Task: estimate the r²SCAN result for Li<sub>4</sub>Zn<sub>2</sub>(CN<sub>2</sub>)<sub>2</sub>C (space group I-4m2, #119).
Answer: heat of formation -0.39 eV per atom

Q: What does r²SCAN give for Hg<sub>8</sub>Nb<sub>8</sub>O<sub>25</sub>Se<sub>3</sub> (space group P-4, #81)?
A: The heat of formation is -1.98 eV per atom.

Task: estimate the r²SCAN+D4 result for HgAlS<sub>2</sub> (space group C2/m, #12).
Answer: heat of formation -0.84 eV per atom

Task: estimate the r²SCAN result for BiGaO4 (space group Cmmm).
Answer: heat of formation -1.35 eV per atom